## ZnH(OH) (space group P3m1, trigonal)
DFT (r2SCAN) results
electronic permittivity by r2SCAN: 3.24

## Rb2Mg7Mo12O32 (space group P3m1, trigonal)
DFT (r2SCAN) results
bulk modulus: 136 GPa